Calculations on substitutional Se on the O site (Se(O)) in baddeleyite-type hafnia (on O bonded to 3 Hf at 2.08 Å on average, magnetization 0 μB per cell at charge +4 and 1 μB per cell at charge +3, not the lowest-energy form at charge +4) with DFT-r2SCAN (remark: it has rearranged away from the named sites; one charge is never the lowest (negative U); such barriers missed their lab check, and real ones can be far lower) yield a classical e⁻ capture barrier (CCD curve crossing, q_initial = +4) of 1.36 eV and a Marcus activation energy for electron capture by the defect in charge state +4 of 0.61 eV.